We ran PET-OMAD-S (machine-learned potential) on rhombohedral ordered Cd0.5Zn0.25Hg0.25S0.5Se0.5 [R3m, #160] (superlattice period 1 + 1) and found that its volume is 25.1 Å³/atom.

When monoclinic TaAsP [P2/c, #13] (superlattice period 2 + 2) is calculated with DFT-PBE, the volume is 17.2 Å³/atom.

We ran DFT-PBE on CuAu-ordered Al0.5Ga0.5N (superlattice period 1 + 1) and found that its volume is 11.2 Å³/atom.

When cubic AlFe2V [Fm-3m, #225] is calculated with DFT-PBEsol, the volume is 11.2 Å³/atom.

We ran DFT-PBEsol on AuAgInSn [P2/m] (2 + 2 superlattice) and found that its volume is 22.1 Å³/atom.

We ran MACE-MPA-0 (machine-learned potential) on TiWAl2Co2 [Imm2] (1 + 1 superlattice) and found that its volume is 13.3 Å³/atom.

We ran MACE-MPA-0 (machine-learned potential) on Ni2SnBi [P-3m1] (4 + 4 superlattice) and found that its volume is 18.8 Å³/atom.

We ran DFT (LDA) on tetragonal SnTiO4 [P-42_1m, #113] (superlattice period 4 + 4) and found that its volume is 10.9 Å³/atom.